compound; system; theory; clamped-ion e33 [C/m²]; ionic contribution to the piezoelectric coefficient e33 [C/m²]; elastic constant C33 without internal-strain relaxation [GPa]
Y- and P-codoped o-HfO2 (Pca2₁), Y at 3.12% and P at 3.12% of the cation sublattice; cell and ions relaxed to zero stress, single Hf30YPO64 SQS cell, single-domain state, 1 along the long axis, 3 along P measured from the fluorite phase; r2SCAN+rVV10; 0.56; -1.79; 446